Computed values

When the Co₂Ni₂Ru₃(0 1 0) surface (space group #8) (3.9 Å film) is calculated with HISS (remark: doubtful: the run may have ended in a false, metastable or unconverged electronic or spin state), the magnetic moment is 1.55 μB/atom.

We ran DFT (PBEsol) on the dibarium silicide(0 1 0) surface (space group #62) (7.9 Å film) and found that its ionization potential is 2.29 eV.

When a Cl-on-S substitution (ClS) in CNNaS (space group #62) (1 in 8) is calculated with r²SCAN+D3(BJ), the total spin moment ms of the cell is 1 μ_B and the maximum local spin moment is 0.346 μ_B.

When Ca2Pt2Ga (space group P-1) is calculated with r2SCAN meta-GGA, the a is 5.657 Å, the unit-cell edge length b is 5.665 Å and the cell parameter along the c axis is 7.782 Å.

We ran MACE-MPA-0 (machine-learned potential) on a Hf-on-U substitution (HfU) (site 1 of 3) in beta-triuranium octoxide (1 in 12) and found that its substitution energy is 0.03 eV.

When plutonium tribromide (space group #63) is calculated with rVV10+SOC, the maximum local spin moment is 4.731 μ_B and the largest orbital moment magnitude on any atom is 2.938 μ_B.

We ran vdW-DF3-opt2 on a Ni-on-Cu substitution (NiCu) (next to 12 Cu) in AgCu₄ (space group #139) (1 in 20) and found that its average DOS within approximately ±0.4 eV of the Fermi level is 0.321 states/eV per atom.

When the AlFrGe(1 0 1) surface (space group #129) (7.9 Å film) is calculated with PET-MAD-S 1.6 (machine-learned potential), the E_surf is 0.39 J/m^2.